Task: estimate the r2SCAN-D4//rev-vdW-DF2 result for the sublimation Ga2(NMe2)4(Me)2(s) → Ga2(NMe2)4(Me)2(g) (molecular crystal, space group P21/c, 4 formula units per primitive cell, an ordered model of a disordered crystal) (remark: the same calculation in rev-vdW-DF2 missed its lab check on differences between like compounds).
Answer: electronic sublimation energy (no vibrational corrections) 103.3 kJ mol⁻¹, subl. enthalpy (298 K) 99.7 kJ mol⁻¹ and D4 dispersion contribution to the static sublimation energy 68.1 kJ mol⁻¹

Task: estimate the r2SCAN+rVV10 result for the reaction OMe* + BuSH → SBu* + MeOH (BuSH = butanethiol) on OCH₃-terminated α-cristobalite SiO₂(101) (4.9 OCH₃/nm²) (supercell area of 1.63 nm²) (remark: not checked against measurements).
Answer: reaction energy with the products still adsorbed, referenced to the separated reactants -0.04 eV, reaction energy from the separated reactants to the separated products 0.39 eV and by-product desorption energy 0.42 eV

Q: What does r²SCAN give for the asymmetric 37° grain boundary (-1 -1 2 1)/(-1 1 0 0) in hcp Ru?
A: The V_xs/A is 0.32 angstrom and the d_min(Ru-Ru) is 2.35 angstrom.

Task: estimate the RPBE ΔSCF on r2SCAN+rVV10 geometries result for a surface W atom (bonded to 3 N; 0.3 Å below the surface's top heavy atom; one of 8 alike) of bare tetragonal W2N(001), of the β-Mo2N type (remark: its lab check passed, but had no case like this; the surface is metastable, as it has a lower form; its calibration, in a metal, may not carry over).
Answer: Fermi-referenced W 4f7/2 XPS binding energy calibrated to a single measured peak 31.91 eV

Task: estimate the LDA + Kubo-Greenwood on PBEsol geometries result for O atoms dispersed at random in the lattice interstices of molybdenum (Im-3m) (defect-to-lattice-site ratio 6.0:100, frozen ions, orientationally averaged) (remark: not checked against measurements; not fully relaxed).
Answer: residual (zero-temperature) resistivity 42.1 μΩ cm and specific residual resistivity of the defects ρ_0/c 7.0 μΩ cm per % of sites

Task: estimate the rev-vdW-DF2//r2SCAN+rVV10 result for the reaction [C5H7O2]* + WCl5 → Cl* + [C5H7O2]WCl4 at a full inhibitor layer of acetylacetone (enol) (bound by Hacac + NH2* → C5H7O2* + NH3; 3.4 per nm²), less one molecule per cell, on a-Si₃N₄ with an areal density of 4.3 per nm² for NH₂ and 4.3 per nm² for NH (supercell area of 1.16 nm²) (remark: not checked against measurements; its edge-sharing tetrahedra may be unusually reactive; one patch of a glass that a learned potential made; the slab has a lower form).
Answer: transition-state energy relative to the separated reactants 1.80 eV, activation energy E_a referenced to the adsorbed state 3.43 eV, reaction energy with the products still adsorbed, referenced to the separated reactants -0.16 eV and reaction energy from the separated reactants to the separated products -0.99 eV

Q: What does RPBE on r2SCAN+rVV10 geometries give for a ferroelectric o-phase (Pca21) Hf₀.₅Zr₀.₅O₂ (001) layer between two grounded Mo (110) contacts (8 cation planes thick, ordered alloy, bcc Mo strained to fit the film, abrupt single-domain model, polarization counted from cubic fluorite, with 1 O removed for each outermost cation at its top interface) (remark: not checked against measurements)?
A: The Φ_Bn(P↑) − Φ_Bn(P↓), averaged over both interfaces is -0.48 eV and the energy per unit area for upward polarization relative to downward is 0.33 J/m^2.

Task: estimate the RPBE on rescaled PBEsol geometries result for a free-standing 1.2 nm thick (110) film of CoAl (Pm-3m) (6 atomic layers, with 8.9 O atoms/nm² adsorbed in an ordered layer on the top face, 300 K, current along [001]) (remark: not checked against measurements).
Answer: width-normalised Sharvin conductance G_Sh/W 10.7 G₀/nm, area-normalized ballistic conductance 0.682 ×10¹⁵ S/m², conductance per unit cross section relative to bulk in the ballistic limit 1.46, conductivity normalised by its bulk value at the same constant τ 0.976 and ballistic conductance relative to the clean film along the same crystal direction 1.05

Q: What does HSE06 give for a Si atom (bonded to 4 Si at 2.35 to 2.36 Å; 9.5 Å into the Si from the interface) in a stack of SiO₂/Si(110) stack (structure 2) (remark: one small model of the interface)?
A: The ground-state intrinsic atomic orbital charge q_IAO of Si is 0.00 e.

Q: What does harmonic transition-state theory on optB88-vdW//rev-vdW-DF2 give for the reaction SiFI3* → SiFI2* + I* on Si-terminated MnP-type RhSi(011) (axes b < a < c) (remark: the same calculation in rev-vdW-DF2 missed its lab check on barriers; no saddle, as the path falls straight to the products)?
A: The log10 k_f(200 °C) in s⁻¹ is 13.0, the log10 k_f(300 °C) in s⁻¹ is 13.1, the log10 k_f(400 °C) in s⁻¹ is 13.0, the log10 k_b (s⁻¹ per site, unit coverages) at 300 °C is -0.7 and the log10 of the reactive sticking coefficient at 300 °C is 0.0.

Task: estimate the PBEsol result for the band of the antisymmetric C-H stretch of CH3 bonded to Al and Si (one mode per cell) at the reacting site after the step SiMe3(NMe2) → SiMe3* + NMe2* on bare AlN(10-10) (simulation cell of 0.9 nm²) (remark: not checked against measurements; the product may have lower forms).
Answer: I_IR per cell (E ⊥ surface) 0.1 km/mol

Task: estimate the HSE06 ΔSCF on r2SCAN geometries result for a Ga atom (with a share of the trapped electrons; neighbours O at 1.86, 1.87 and 1.88 Å; nearest metal Ga at 2.51 Å; 1.59 Å from the defect) at an O vacancy (charge 0; the missing O was bonded to 2 Ga and 2 Zn; nearest metals Ga at 1.4 Å, Ga at 1.6 Å, Zn at 2.3 Å, Zn at 2.8 Å and Zn at 2.9 Å) in amorphous oxide of Ga and Zn in the atomic ratio 1:1 (remark: not checked against measurements; a learned potential made the glass).
Answer: gallium 2p core-level binding energy minus its mean value in the film without defects -0.46 eV

Q: What does r2SCAN-D4//ωB97X-D3(BJ) give for dissociative electron ionisation of isolated BO(OH) (products: BO, OH⁺, 2 e⁻) (remark: not checked against measurements)?
A: The thermochemical threshold at 0 K is 18.91 eV.

Q: What does r²SCAN give for an In atom (bonded to 6 O; 3.94 Å from the defect) at interstitial H (charge +1; as a hydroxyl; nearest metals Zn at 2.4 Å, Zn at 2.4 Å, In at 2.6 Å, Zn at 2.8 Å and Zn at 2.9 Å) in amorphous phase of In-Ga-Zn-O with 3:1:1 cation stoichiometry (remark: not checked against measurements; a learned potential made the glass; without the cell's charged background, about 0.2 eV higher per unit of positive charge; with the core hole its sign may differ)?
A: The In 1s binding energy shift without final-state effects, relative to the In average in the defect-free film is 0.07 eV and the initial-state contribution to the In 1s binding energy shift, referenced to the same atom with no defect present is 0.02 eV.

Task: estimate the rev-vdW-DF2 result for the surface reaction NH₃_ads + I_ads → NH₂_ads + HI_ads on Ru/Si-terminated CsCl-structure RuSi(110).
Answer: nitrogen-hydrogen distance in the activated complex (bond being broken) 1.85 angstrom, H-I separation at the saddle point for the nascent bond 1.71 angstrom, abs(ν_imag) at the TS, rigid slab 294 cm-1, total net Bader charge of the adsorbed species in the TS geometry -0.50 e and ΔE_ZPE‡ for the forward reaction -0.19 eV

Task: estimate the harmonic transition-state theory on RPBE//rev-vdW-DF2 result for the decomposition of adsorbed Ru(CH₃CH(CH₂)CH₃)Cl₃ to adsorbed Ru(CH₃C(CH₂)CH₃)Cl₃ and an adsorbed hydrogen atom on the aluminum-terminated (100) surface of RuAl (remark: the barrier may be too low, as DFT didn't follow the whole path).
Answer: log10 k_f(200 °C) in s⁻¹ 8.1, log10 k_f(300 °C) in s⁻¹ 8.9, log10 k_f(400 °C) in s⁻¹ 9.5 and log10 k_b (s⁻¹ per site, unit coverages) at 300 °C 9.2